1. hexagonal GaN, vacancy-As pair (Vac_Ga–As_N), charge -2, spin 1/2, about Cs symmetry, nucleus: Ga with 3 N at 1.95 to 1.97 Å and 1 As at 2.36 Å, 2.36 Å from the atom with the most spin, mean of 2 alike: DD-PBE0 on HSE06 geometries (remark: the isotropic part lacks core polarization) isotropic ⁶⁹Ga hyperfine coupling a 85.8 MHz, axial ⁶⁹Ga hyperfine coupling b (A∥ = a + 2b) 11.9 MHz